DFT results

[PBE+D3(BJ)] AlB5P6 (Cm): conduction-band effective mass = 0.32 m0
[PBE] cubic cuprous telluride, at 6 GPa: average volume per atom = 18 Å³ per atom
[PBEsol] ordered Ga0.5Al1.5O3 (R-3): E_f = -2.7 eV atom⁻¹
[PBEsol] Fe2Co2PdNi3 (Pmm2): electronic density of states near the Fermi level (within about 0.2 eV) = 0.754 states/eV per atom, spin polarization near EF = -57.27 %, maximum local spin moment = 2.911 μB